r²SCAN-D4//ωB97X-D3(BJ) run on gas-phase dissociative ionization e⁻ + nPrOH → nPr + OH⁺ + 2 e⁻, parent molecule: 1-propanol finished: thermochemical reaction threshold ΔE(0 K) = 16.68 eV
RPBE//rev-vdW-DF2 run on Ir(C₂H₅)F₅(ads) → Ir(C₂H₄)F₅(ads) + H(ads) on IrAl(110) with mixed Al/Ir termination (remark: this method puts whole depositions too far uphill) finished: energy change of the surface reaction, each species adsorbed on its own = -0.28 eV
ωB97M-V/SMD//B3LYP-D4 run on reaction in which H₂O₂ oxidizes the Si–Ge bond of Si(OSiH₃)₂(GeH₃)-GeH₃, a molecular model of SiGe underneath its native oxide, in water, 3 further explicit waters, etchant at 1 mol/L, multistep oxidation (remark: this method missed its lab check; the change with temperature is unreliable; ωB97M-V's barriers for Ge and SiGe are far above those from measured etch rates) finished: maximum Gibbs energy rise from the reactants or any minimum to a later transition state at 80 °C = 115.4 kJ mol⁻¹, log10 of the pseudo-first-order Eyring rate constant per bond in s⁻¹ at 80 °C and 1 mol/L etchant = -4.2
B2GP-PLYP-D3(BJ)//ωB97X-D3(BJ) run on gas-phase dissociative electron attachment e⁻ + Al(vinyl)2 → Al(vinyl)⁻ + C2H3 (remark: not checked against measurements) finished: thermochemical reaction threshold ΔE(0 K) = 2.22 eV
B2GP-PLYP-D3(BJ)//ωB97X-D3(BJ) run on the gas-phase dissociation Ni(O2CH) → Ni + O2CH (remark: not checked against measurements) finished: BDE at 0 K = 4.22 eV
PBEsol on r²SCAN geometries run on B-for-Ti substitution in amorphous TiN, mean over sites (remark: not checked against measurements; a learned potential made the glass; sites were chosen for an easy hop of the host's atom) finished: energy barrier for hopping into an adjacent Ti vacancy = 0.92 eV
r²SCAN with semicore states run on amorphous Ga-Zn oxide (Ga:Zn = 1:1), Ga atom (bonded to 5 O at 1.90 to 2.03 Å), defect-free, quenched sample 1 (remark: such values missed their lab check; a learned potential made the glass) finished: C_Q(⁷¹Ga) = 8.1 MHz
a collision-limit estimate on ωB97M-V//PBE0-D3(BJ) run on the gas-phase reaction [Lu(OH)3]2 → 2 Lu(OH)3 (remark: not checked against measurements) finished: log10 k∞ (s⁻¹), upper bound, 200 °C = -13.4, log10 k∞ (s⁻¹), upper bound, 300 °C = -7.8, log10 k∞ (s⁻¹), upper bound, 400 °C = -3.9
r²SCAN+SOC + Boltzmann transport run on Li2RhGa (F-43m) (remark: the same calculation in r2SCAN missed its lab check) finished: λ_mfp at 295 K, from ρλ/ρe-ph = 11.5 nm, current-weighted electron MFP at 295 K = 12.0 nm
LAK on r²SCAN geometries run on a-In₂O₃, defect-free (remark: such values missed their lab check, which had only other elements; a learned potential made the glass) finished: ensemble average of the mean ¹¹⁵In C_Q magnitude over 4 quenched structures = 195 MHz, mean absolute ¹¹⁵In quadrupolar coupling constant C_Q (minimum of 4 quenched samples) = 189 MHz, largest site-averaged ¹¹⁵In C_Q magnitude among 4 quenched models = 197 MHz, scatter (1σ) of the mean size of the quadrupole coupling C_Q of ¹¹⁵In (over 4 quenched samples) = 4 MHz
RPBE run on MgAg2In (Fm-3m) (remark: not checked against measurements; the phonons aren't converged; the lattice has imaginary phonons at 295 K in one or more functionals) finished: product of bulk resistivity and electron mean free path, ρ₀λ, for constant mean free path = 12.6 ×10⁻¹⁶ Ω m²
harmonic transition-state theory on optB88-vdW//rev-vdW-DF2 run on the reaction Ru(CH2CHCHCH2)(CO)3* → Ru(CH2CHCHCH2)(CO)2* + CO* on Ru(0001) (remark: the same calculation in rev-vdW-DF2 missed its lab check on barriers) finished: log10 of the forward rate coefficient in s⁻¹ at 200 °C = 6.7, log10 of the forward rate coefficient in s⁻¹ at 300 °C = 8.0, log10 of the forward rate coefficient in s⁻¹ at 400 °C = 8.9, log10 of the reverse rate coefficient in s⁻¹ per surface site at 300 °C, for unit coverages of the reacting species = 7.3, log10 of the reactive sticking probability at 300 °C = 0.0
transition-state theory on optB88-vdW//r²SCAN+rVV10 run on bare W(110) surface, dicarbonyl(methylcyclopentadienyl)(nitrosyl)molybdenum adsorbed on a full inhibitor layer of acetic acid (bound by AcOH → C2H3O2* + ½ H2; 7.4 per nm²), less one molecule per cell,, 1.48 nm² cell, gas at 10 Pa (remark: not checked against measurements; with estimated vibrations) finished: base-10 logarithm of the equilibrium fractional coverage of the intact adsorbate at 250 °C, without reactions = -8.8
PBEsol run on vacancy-compensated In-doped Pca2₁ HfO₂, In on 18.8% of cation sites and vacancies on 4.69% of O sites, stress-free, one quasi-random Hf26In6O61 cell, single domain, axis 1 the long one and 3 along the polarization as counted from fluorite (remark: not checked against measurements; functionals disagree widely) finished: piezoelectric coefficient d33 = 1.0 pm/V, thin-film piezoelectric coefficient d33,f along c, substrate-clamped = 0.49 pm/V
ωB97M-V//r²SCAN+rVV10 run on H-terminated Si(100)-(2×1), one H per surface dimer atom, reaction Si-H* + Si2Cl6 → Si-Si(SiCl3)Cl2* + HCl, 1.18 nm² cell (remark: not checked against measurements) finished: final-state energy with products adsorbed, relative to reactants at infinite separation = 0.21 eV, overall energy change of reaction from isolated reactants to isolated products = 0.27 eV, product desorption energy = 0.06 eV
HSE06 on r²SCAN geometries run on amorphous oxide of In and Zn in the atomic ratio 5:1, In atom (bonded to 4 O; 3.47 Å from the defect) at interstitial H (charge -1; as H on metal; nearest metals Zn at 1.6 Å, In at 1.9 Å, In at 2.9 Å, Zn at 3.1 Å and In at 3.5 Å) (remark: such values missed their lab check, which had only other elements; a learned potential made the glass; usually not the lowest form at this charge; the sign means little, as η is near 1) finished: C_Q (e²qQ/h) of ¹¹⁵In = 344 MHz
r²SCAN+rVV10 run on amorphous InGaZnO4 with 6.9 OH per nm², surface Zn atom (bonded to 4 O; 2.6 Å below the adsorbate-free surface's top heavy atom) beside the adsorbed product of the step O-H* + O-HfCl3* → (O)2HfCl2* + HCl (earlier: HfCl4 binds at O-H and loses Cl as HCl), coverage 0.86 per nm² (remark: one small patch, and a learned potential made the glass; the surface is metastable, as it has a lower form; the product may have lower forms) finished: d_min(Zn–O) = 1.89 angstrom, maximum bond distance r_max(Zn–O) = 2.02 angstrom
r²SCAN+rVV10 run on unsupported c-HfO₂(111) film (P4̄3m, 5 cation layers), at +1.5% biaxial strain, bare, held to its symmetry (remark: this method missed its lab check; keeps its phase only while its symmetry is held) finished: percentage change from bulk in the separation of cation layers 1 and 2 (labelled from the positively polarised face) = -1.5 %, percentage change from bulk in the separation of cation layers 2 and 3 (labelled from the positively polarised face) = 0.2 %, percentage change from bulk in the separation of cation layers 3 and 4 (labelled from the positively polarised face) = 0.1 %, percentage change from bulk in the separation of cation layers 4 and 5 (labelled from the positively polarised face) = -1.6 %
harmonic transition-state theory on rev-vdW-DF2 run on CH₃OH* dissociation to CH₂OH* + H* on CO/Rh(111) with 9.9 CO species/nm², 1.01 nm² cell (remark: this method missed its lab check on clean surfaces' barriers; the barrier may be too high, as the path starts above the reactants' lowest state; any barrier to entering the layer is left out) finished: base-10 logarithm of the reaction probability per incident gas molecule at 300 °C, if not blocked by the layer = -5.0
r²SCAN-D4/SMD//B3LYP-D4 with no outer waters run on aqueous conversion of [CoF(OH)(H2O)4] (octahedral, quartet) to [CoF(OH)(H2O)3] (trigonal bipyramidal, quartet), balanced by liquid water (remark: not checked against measurements) finished: standard Gibbs energy change (ΔG°, 25 °C) = -2.6 kJ mol⁻¹
r²SCAN+SOC run on HfVSi (P4/nmm, tetragonal), r2SCAN structure finished: ballistic conductance per unit area across the (001) plane = 0.290 ×10¹⁵ S/m², ballistic conductance per unit area across the (100) plane = 0.535 ×10¹⁵ S/m², ballistic conductance per unit area across the (110) plane = 0.466 ×10¹⁵ S/m², ballistic conductance per unit area across the (101) plane = 0.491 ×10¹⁵ S/m², ballistic conductance per unit area across the (111) plane = 0.458 ×10¹⁵ S/m²
rev-vdW-DF2 run on reaction H2* → 2 H* on Mo(110) precovered with 1.1 PhEt per nm², 1.75 nm² cell, PhEt: ethylbenzene (remark: this method missed its lab check on clean surfaces' barriers) finished: reverse activation barrier from the separately adsorbed products = 1.07 eV, transition-state energy referenced to the vapour-phase reactant = -0.33 eV
r²SCAN+rVV10 run on bare NiSi(010), in the setting Pnma, whose b is the shortest axis, surface Ni atom (bonded to 5 Si, and to Si of the adsorbate; 1.4 Å below the adsorbate-free surface's top heavy atom) beside reacted SiH2 (split into SiH (on Ni and Si) and H (on Ni)), coverage 0.89 per nm² (remark: the thin slab distorts; the surface is metastable, as it has a lower form; other products may be lower) finished: d_min(Ni–Si) = 2.29 angstrom, maximum bond distance r_max(Ni–Si) = 2.44 angstrom, distance from surface Ni to the bonded Si atom of the adsorbate = 2.41 angstrom
r²SCAN+rVV10//rev-vdW-DF2 run on EtCpH adsorbed on Co(0001), EtCpH: 1-ethylcyclopentadiene (remark: the same calculation in rev-vdW-DF2 missed its lab check on binding energies) finished: harmonic free energy of adsorption at 10 Pa and 200 °C = -0.56 eV, harmonic free energy of adsorption at 10 Pa and 300 °C = -0.26 eV, harmonic free energy of adsorption at 10 Pa and 400 °C = 0.02 eV
r²SCAN+rVV10//PBE0-D3(BJ) run on gas-phase reaction cyclo[C(CH2CH3)(SiH3)CHCHCHCH] → cyclo[CH(CH2CH3)CHCHCHCH] + SiH2 (remark: the same calculation in ωB97M-V missed its lab check on main-group barriers; the saddle lies below the separated products) finished: Eyring activation enthalpy at 298 K (single step) = 256.3 kJ mol⁻¹
RPBE ΔSCF on r²SCAN+rVV10 geometries run on pristine Cu(111), C atom (bonded to H and 2 C, and to Cu of the surface; one of 2 alike) of intact adsorbed MgCp2, coverage 1.14 per nm² (remark: not checked against measurements; partly dissociated, with a bond stretched by over 18%; at best metastable, as a reacted form is lower) finished: core-level C 1s binding-energy shift (relative to C bonded to H, 2 C and Mg in gaseous MgCp2, after adding the adsorbate-free surface's work function) = -1.50 eV
rev-vdW-DF2 run on RhF₂(ads) → RhF(ads) + F(ads) on RhAl(110) with mixed Al/Rh termination (remark: this method missed its lab check; further bonds break past the saddle) finished: activation energy from the adsorbed reactant = 0.46 eV
LDA run on vacancy-compensated Zn-doped Pca2₁ ZrO₂, Zn on 3.12% of cation sites and vacancies on 1.56% of O sites, stress-free, one quasi-random Zr31ZnO63 cell, uniform polarization reversal with the polar and spacer layers swapping roles (remark: the same calculation in r2SCAN+rVV10 missed its lab check; real films switch at far lower fields) finished: intrinsic coercive field from the maximum slope of the switching path, forward = 8.5 MV/cm, intrinsic switching field from the maximum slope of the energy path, backward = 7.0 MV/cm
r²SCAN with a full core hole run on a-InGaZnO (In:Ga:Zn = 2:1:2), O atom (of a hydroxyl; neighbours Ga at 2.04 Å (which has 5 O), Ga at 2.07 Å (5 O), Zn at 2.13 Å (5 O); H at 0.974 Å; 0.97 Å from the defect) at interstitial H (charge +1; as a hydroxyl; nearest metals Ga at 2.3 Å, Zn at 2.4 Å, Ga at 2.5 Å, Ga at 2.9 Å and In at 3.3 Å) (remark: such values missed their lab check; a learned potential made the glass; includes a lasting rearrangement of the glass) finished: O K-edge absorption onset shift relative to the same atom without the defect = 1.87 eV, O K-edge NEXAFS centroid shift referenced to the same atom without the defect = 1.15 eV
r²SCAN run on amorphous In-Ga-Zn oxide (In:Ga:Zn = 2:2:1), O atom (bonded to 3 In and 1 Ga; 3.66 Å from the defect) at interstitial H (charge +1; as a hydroxyl; nearest metals In at 2.6 Å, Ga at 2.6 Å, In at 2.7 Å, Ga at 2.7 Å and Ga at 3.0 Å) (remark: not checked against measurements; a learned potential made the glass; without the cell's charged background, about 0.2 eV higher per unit of positive charge; with the core hole its sign may differ) finished: O 1s binding energy shift in the initial-state approximation, relative to the O mean in the pristine film = 0.31 eV, initial-state oxygen 1s core-electron binding energy minus that of the same atom without the defect = 0.04 eV
r²SCAN-D4//ωB97X-D3(BJ) run on the gas-phase ion-pair formation e⁻ + VO(OH)2 → V(OH)2⁺ + O⁻ + e⁻ (remark: not checked against measurements) finished: thermochemical reaction threshold ΔE(0 K) = 12.67 eV
rev-vdW-DF2 run on reaction tmm* → CH2C(CH)CH2* + H* on N-terminated ε-TaN(10-11), tmm: trimethylenemethane finished: d(C–H) at the transition state for the bond being cleaved = 1.57 angstrom, modulus of the imaginary harmonic frequency of the transition structure on a rigid slab = 1280 cm⁻¹, net Bader charge on the adsorbate in the activated complex = -0.92 e, ZPE correction to Ea,fwd = -0.15 eV